Simulation summary

A C atom (bonded to O and Mo, and to N of the surface; C-O 1.29 Å, C-Mo 2.20 Å, C-surface N 1.44 Å) of intact adsorbed Mo(CO)6 on clean AlN(10$\bar{1}$0) (surface coverage 1.08 nm⁻²) was studied in r2SCAN+rVV10 (remark: a bond of the surface opens), where its height h above the top non-H atom of the adsorbate-free slab equals 1.4 angstrom.
An F atom (bonded to C; F-C 1.43 Å; one of 2 alike) of intact adsorbed hexafluorobutadiene on pristine monoclinic HfO$_{2}$(001) (surface coverage 0.95 nm⁻²) was studied in r2SCAN+rVV10 (remark: the surface is metastable, as it has a lower form; at best metastable, as a reacted form is lower; a bond of the surface opens), where its height h above the top non-H atom of the adsorbate-free slab equals 1.4 angstrom.
A Cl atom (in Cl2HSi; bonded to Si; Cl-Si 2.11 Å) of reacted SiHCl3 (split into Cl2HSi (on O) and Cl (on Zn)) on hydroxyl-terminated wurtzite ZnO(0001) with bridging OH at a surface density of 5.6 nm⁻² (surface coverage 0.92 nm⁻²) was studied in r2SCAN+rVV10 (remark: the slab has an unscreened polarization field; other products may be lower), where its height h above the top non-H atom of the adsorbate-free slab equals 1.3 angstrom.
Within r2SCAN+rVV10, an F atom (in F4Mo; bonded to Mo; F-Mo 1.85 Å; one of 2 alike) of reacted MoF6 (split into F4MoO (with O from the slab, on O and Ti) and 2 × F (on Ti)) on bare (110)-oriented surface of rutile-structured TiO$_{2}$ (surface coverage 0.87 nm⁻²) (remark: other products may be lower) is found to have a height h above the top non-H atom of the adsorbate-free slab of 3.4 angstrom.
A C atom (in C9H9O3Ru; bonded to O and Ru, and to Pt of the surface; C-O 1.17 Å, C-Ru 2.18 Å, C-surface Pt 2.02 Å) of the adsorbed product of the step Ru(dmbd)(CO)3 → C9H9O3Ru* + H* (Ru(dmbd)(CO)3 dissociates at a C-H bond of one of the diene's methyls; dmbd = 2,3-dimethylbutadiene) on Pt(111)-(2×2) with 0.25 ML of O in fcc sites (surface coverage 0.94 nm⁻²) was studied in r2SCAN+rVV10 (remark: the program warned about the relaxation's electronic state; the product may have lower forms), where its height h above the top non-H atom of the adsorbate-free slab equals 1.0 angstrom.
An F atom (bonded to Ta; F-Ta 1.85 Å; one of 2 alike) of intact adsorbed TaF5 on Ir(111)-(2×2) with 0.25 ML of O in fcc sites (surface coverage 0.98 nm⁻²) was studied in r2SCAN+rVV10 (remark: a bond of the surface opens), where its height h above the top non-H atom of the adsorbate-free slab equals 3.1 angstrom.
A C atom (in C4F5; bonded to 2 F and C; C-F 1.31 Å, C-C 1.33 Å) of reacted hexafluorobutadiene (split into C4F5 (on Si) and F (on Si)) on Si(100)-(2×1):F with F–Si–Si–F dimers (surface coverage 0.85 nm⁻²) was studied in r2SCAN+rVV10 (remark: other products may be lower), where its height h above the top non-H atom of the adsorbate-free slab equals 2.0 angstrom.